Calculated properties

| compound | symmetry | system | method | result | observed |
|---|---|---|---|---|---|
| Mn$_{2}$TeO$_{6}$ | P$\bar{3}$1c, #163 | - | DFT-PBE | density 5.74 g/cm³; cohesive energy 4.48 eV/atom | Mn2TeO6 (trirutile, P42/mnm): density = 5.69 g/cm³ (powder, 293 K, pycnometry) |
| potassium molybdenum rhenium oxide KMoReO$_{6}$ | F$\bar{4}$3m, #216 | - | DFT-r2SCAN | density 6.14 g/cm³; cohesive energy 5.47 eV/atom; states at Fermi level 0.214 per eV per atom | - |
| thallium strontium indium chloride TlSr$_{2}$InCl$_{6}$ | Amm2, #38 | - | r2SCAN+rVV10 | density 3.89 g/cm³; cohesive energy 3.83 eV/atom | - |
| CaSO$_{4}$ (calcium sulfate) | Cmcm, #63 | spin polarization neglected | DFT-PBE | density 2.84 g/cm³; cohesive energy 5.09 eV/atom | CaSO4 (Cmcm): cohesive energy = 2887.8 kJ/mol, or 4.9883 eV per atom (298 K, standard enthalpy of atomisation); CaSO4 (anhydrite, Cmcm): density = 2.98 g/cm³ |
| LuUCN | P4/mmm, #123 | - | DFT-r2SCAN | density 12.59 g/cm³; energy above competing phases 28 meV/atom; cohesive energy 6.68 eV/atom; states at Fermi level 0.49 per eV per atom | - |
| rubidium cadmium indium phosphide RbCdIn$_{2}$P$_{3}$ | Ama2, #40 | - | DFT-r2SCAN | density 4.41 g/cm³; energy above competing phases 22 meV/atom; cohesive energy 2.79 eV/atom | - |
| PI4Br | R3m | - | r2SCAN+D4 | density 3.65 g/cm³; energy above competing phases 5 meV/atom | - |
| Hf$_{5}$Si$_{3}$B | P6$_{3}$/mcm, #193 | - | DFT-r2SCAN | density 10.91 g/cm³; cohesive energy 6.59 eV/atom; states at Fermi level 0.573 per eV per atom | - |
| LiBH$_{4}$ (lithium borohydride) | I$\bar{4}$, #82 | - | DFT-r2SCAN | density 0.72 g/cm³; energy above competing phases 24 meV/atom; cohesive energy 3.20 eV/atom | LiBH4 (Pnma): density = 660 kg/m³, or 0.66 g/cm³ (298 K) |
| Fe(OH)$_{2}$F | C2, #5 | - | BEEF-vdW | density 3.17 g/cm³ | - |
| lithium manganese phosphide LiMnP | P4/nmm, #129 | - | DFT-r2SCAN | density 3.14 g/cm³; cohesive energy 3.50 eV/atom | density = 3.05 g/cm³ (LiMnP type, measured density) |
| intermetallic HfFeCo | Imma, #74 | - | DFT-r2SCAN | density 11.54 g/cm³; energy above competing phases 49 meV/atom; cohesive energy 5.52 eV/atom; states at Fermi level 0.62 per eV per atom | - |
| lanthanum lead iodide La$_{5}$Pb$_{3}$I | P6$_{3}$/mcm, #193 | - | DFT-PBE | density 7.89 g/cm³; energy above competing phases -21 meV/atom; cohesive energy 4.24 eV/atom; states at Fermi level 0.76 per eV per atom | - |
| Li7Si2NO10 | Cm | - | DFT-r2SCAN | density 2.49 g/cm³; energy above competing phases 69 meV/atom; cohesive energy 4.83 eV/atom | - |
| sodium gallium hydride NaGa$_{2}$H$_{7}$ | P2$_{1}$/c, #14 | - | DFT-r2SCAN | density 1.80 g/cm³; energy above competing phases 56 meV/atom; cohesive energy 2.35 eV/atom | - |
| TiVC2 | P63/mmc | no spin | DFT-r2SCAN | density 5.38 g/cm³; cohesive energy 6.85 eV/atom; states at Fermi level 0.67 per eV per atom | - |
| MnSb$_{2}$O$_{6}$ (manganese antimonate) | P321, #150 | - | r2SCAN+U | density 6.13 g/cm³; energy above competing phases -39 meV/atom | - |
| copper chloride Cu$_{3}$Cl$_{4}$ | P2$_{1}$/c, #14 | - | DFT-r2SCAN | density 3.80 g/cm³; cohesive energy 3.06 eV/atom; states at Fermi level 0.322 per eV per atom | - |
| lanthanum titanium tantalum nitride La$_{2}$TiTaN$_{5}$ | P4mm, #99 | - | DFT-r2SCAN | density 7.52 g/cm³; energy above competing phases 20 meV/atom; cohesive energy 6.55 eV/atom; states at Fermi level 0.06 per eV per atom | - |
| LaAlGe (lanthanum aluminum germanide) | I4$_{1}$md, #109 | - | DFT-r2SCAN | density 5.60 g/cm³; cohesive energy 4.60 eV/atom; states at Fermi level 0.121 per eV per atom | - |
| TiNi$_{2}$B$_{2}$C | I4/mmm, #139 | - | DFT-r2SCAN | density 5.77 g/cm³; energy above competing phases 279 meV/atom; cohesive energy 5.98 eV/atom; states at Fermi level 0.68 per eV per atom | - |
| intermetallic IrGa | P2$_{1}$3, #198 | - | DFT-PBE | density 14.74 g/cm³; energy above competing phases 12 meV/atom; cohesive energy 5.34 eV/atom; states at Fermi level 0.37 per eV per atom | - |
| radium magnesium molybdenum oxide Ra$_{2}$MgMoO$_{6}$ | R$\bar{3}$m, #166 | - | r2SCAN+rVV10 | density 7.79 g/cm³; energy above competing phases 20 meV/atom; cohesive energy 5.67 eV/atom | - |
| KN$_{3}$ (potassium azide) | R$\bar{3}$m, #166 | - | r2SCAN+rVV10 | density 2.10 g/cm³; energy above competing phases 60 meV/atom; cohesive energy 4.01 eV/atom | KN3 (body-centred tetragonal, I4/mcm): density = 2.04 g/cm³ |